Si3Ge3N8 [C2] by PBE+D3(BJ) → calculated band gap 3.0 eV
Ga3AsSb2 [Cmc21], (110) surface, 12.4 Å film by r2SCANh+D4 → calculated band gap 1.5 eV